We ran r²SCAN+rVV10 on TiC(100) on a Ge2Sb2Te5(0001) substrate and found that its minimum atom–atom distance between film and substrate is 3.01 Å and its interface dipole potential step ΔV is 0.135 eV. We ran r²SCAN+rVV10 on Al(111) on a PtCoO2(0001) substrate and found that its work of separation (WoS) is 7.05 J/m^2, its minimum atom–atom distance between film and substrate is 2.50 Å and its contact potential difference is -1.17 eV. When AuTl2 (I4/mcm) is calculated with r²SCAN, the bulk modulus K is 46 GPa. We ran r²SCAN+rVV10 on ScSb(100) on a Cu(111) substrate, lattice match 2 and found that its work of separation (WoS) is 1.86 J/m^2, its minimum atom–atom distance between film and substrate is 2.54 Å and its contact potential difference is -0.613 eV. We ran r²SCAN+rVV10 on Ni3Sn4(001) on a CdZnTe2(001) [zincblende (100)] substrate and found that its minimum atom–atom distance between film and substrate is 2.40 Å and its interface dipole potential step ΔV is -0.0814 eV. When a PtSTe/GeS van der Waals heterostructure is calculated with HSE06 with r²SCAN's spin-orbit shift, the theoretical bandgap of the bottom layer is 2.38 eV and the theoretical bandgap of the top layer is 1.23 eV. We ran HSE06+SOC on a GeSn (Sn content 3.125%)/InGaAs (In content 6.25%) heterostructure, strained to GaAs (110) (remark: this method failed a lab check: barrier for electrons) and found that its conduction band offset E_c(second layer) − E_c(first layer) is 0.0150 eV. When CaMnO3(001)/NaN3(01-12) is calculated with r²SCAN+rVV10 with HSE06 band edges, the valence band offset E_v(film) − E_v(substrate) is -0.357 eV and the conduction band offset E_c(film) − E_c(substrate) is -3.68 eV.